Computed values

At the HSE06 level, the (100) facet of Ir₂CoZn (space group I4̄m2) (3.7 Å film) shows a calculated bandgap energy of 0.0 eV.
At the SCAN level, K₂TeI₄ (space group I4/mmm) (remark: doubtful: it includes the strain energy of another functional's geometry) shows an enthalpy of formation of -1.1 eV/atom.
At the r2SCAN level, the neutral V_S defect (site 3 of 4) in NbMoS₂Se₂ (space group Pm) (24-atom cell) shows an electronic DOS in a window of about ±0.4 eV centered on the Fermi energy of 0.481 states/eV per atom.
At the PBEsol level, Bi substituting for Si (9-fold site) in ScRuSi (space group P-62m) (1 in 9) shows a substitutional energy of 1.9 eV.
At the PBEsol+DMFT level, the (110) surface of MgCoAs (space group Pnma) (5.0 Å film) shows a maximum dynamically screened moment of a d shell in the paramagnetic state of 0.847 Bohr magnetons, a largest instantaneous d-shell magnetic moment of 1.536 Bohr magnetons and an effective mass enhancement of 2.276.
At the AM05 level, the (100) facet of CaCu₂Al₂ (space group P4/nmm) (8.3 Å film) shows an E_vac − EF of 3.5 eV.
According to HSE06, Y₄Ir₂Pd (space group C2/m) has a volume of 23 Å³ per atom.
At the PBEsol level, GaSn₂Bi (space group I4̄2d) shows an electronic DOS in a window of about ±0.4 eV centered on the Fermi energy of 0.180 states/eV per atom, a Voigt–Reuss–Hill shear modulus of 18.21 GPa, a Hill-averaged Young's modulus of 47.59 GPa, an elastic stiffness coefficient c11 of 57.68 GPa, an elastic stiffness coefficient c12 of 32.70 GPa and an elastic stiffness coefficient c13 of 32.46 GPa.
According to r2SCAN, VCu (space group Pmma) has a lattice parameter a of 4.244 Å, a b lattice parameter of 2.449 Å, a cell length c of 4.733 Å, a calculated density of 7.728 g/cm³, a mean nearest-neighbour distance of 2.449 Å and an average distance between Cu and its 12 nearest neighbours of 2.595 Å.
According to r2SCAN, V₆CuP (space group P3) has a volume of 13 Å³ per atom.
At the HSE06 level, the neutral Taᵢ defect in Ta₃B₂As (space group P6₃/mmc) (36-atom cell) shows an electronic DOS in a window of about ±0.4 eV centered on the Fermi energy of 0.187 states/eV per atom.
According to PBEsol, BaSrAgSb (space group F4̄3m) has a volume of 32 Å³ per atom.